According to HSE06 hybrid DFT, SnGeSi10 in Pm (remark: doubtful: it includes the strain energy of another functional's geometry) has an energy of mixing from GeSi5 and SnSi5 in the P21/m structure of 5.225 meV/atom.